DFT (PBEsol) predicts that the SnGe₄Se₂Te₃ (11-20) surface [R3m] (slab thickness = 8.3 Å) has a surface energy per unit area of 0.30 J/m^2. r2SCAN+rVV10 predicts that WMoS2Se2 [Pmm2] has an a-axis length of 3.235 Å, a b lattice parameter of 12.80 Å and a length of lattice vector c of 5.604 Å. DFT-LDA predicts that Ni₆Sc₂Si [P-3m1] (remark: doubtful: it includes the strain energy of another functional's geometry) has a ΔEf of -0.57 eV/atom. r2SCAN+SOC predicts that a neutral C vacancy (site 2 of 4) in Ge2Si3C2 [Cm] (42-atom cell) has an electronic DOS in a window of about ±0.4 eV centered on the Fermi energy of 0.135 states/eV per atom. DFT (PBEsol) predicts that Cu₆SeS₃Cl₄ [R3] has a cell volume per atom of 20.4 Å³/atom. DFT (r2SCAN) gives a neutral H vacancy in a sheet of LiH2N (48-atom cell) a net spin magnetisation per cell of 1 Bohr magnetons. hybrid DFT (HSE06) gives the In₂ZnGeN₄ (100) surface [I-42m] (slab thickness = 11.9 Å) (remark: doubtful: it includes the strain energy of another functional's geometry) a surface energy per unit area of 2.57 J/m^2. vdW-DF2 gives a neutral H interstitial in Mg3Zn8Sn [P3m1] (36-atom cell) an electronic DOS in a window of about ±0.4 eV centered on the Fermi energy of 0.293 states/eV per atom. DFT (PBEsol) predicts that Ru₃OsTi₄Hf₈ [I4/mmm] has a ΔEf of -0.30 eV/atom. DFT (PBEsol) predicts that a neutral missing Ir atom (v_Ir) (site 2 of 4) in Ir₈ZrY₃ [Cm] (36-atom supercell) (remark: doubtful: the average over energy may be far from the value at the Fermi level itself, and can even change the other way) has an electronic DOS in a window of about ±0.4 eV centered on the Fermi energy of 0.746 states/eV per atom. hybrid DFT (HSE06) gives a Ru-on-Ir substitution (Ru_Ir) (next to 3 Al and 6 Th) in AlIrTh [P31m] (1/9 substitution) an electronic DOS in a window of about ±0.4 eV centered on the Fermi energy of 0.480 states/eV per atom. TM gives Pb substituting for Zr in Zr2GaN [P63/mmc] (1 in 16) (remark: doubtful: it includes the strain energy of another functional's geometry) a ΔE_sub of 3.75 eV. BLYP gives the In₂CuAgNi₂ (11-20) surface [P3m1] (slab thickness = 8.7 Å) (remark: doubtful: it includes the strain energy of another functional's geometry) a surface energy per unit area of 0.13 J/m^2. DFT (PBEsol) gives the (11-20) surface of Hf4ZnAlN2 [P-6m2] (8.0 Å film) a work function Φ of 3.27 eV. DFT (PBEsol) gives Cd5SeS2Te2 [Cm] an energy relative to the composition-weighted average of Cd₅S₃Te₂ and Cd₅Se₃Te₂ in their Imm2 forms of 1.724 meV/atom. hybrid DFT (HSE06) gives P substituting for N (site 1 of 3) in Al5BN3As3 [P3m1] (1 in 12) (remark: doubtful: it includes the strain energy of another functional's geometry) a ΔE_sub of 0.92 eV.